Simulation summary

We ran PET-OMAD-S (machine-learned potential) on Zr$_{3}$HfCN$_{3}$ (space group P3m1, no. 156) and found that its single-crystal elastic constant C44 is 128.8 GPa and its isotropic Poisson ratio (VRH) is 0.233.
We ran PBE+D3(BJ) on BiSbSeTe2 (space group R3m) and found that its single-crystal elastic constant C44 is 31.72 GPa and its isotropic Poisson ratio (VRH) is 0.240.